Simulation summary

With r²SCAN+rVV10, we obtain for KNa2NpI6 (R3) a magnitude of the spin contribution to the neptunium magnetic moment in the presence of SOC of 3.73 μ_B and a total spin magnetic moment with spin-orbit coupling of 3.89 μB per formula unit.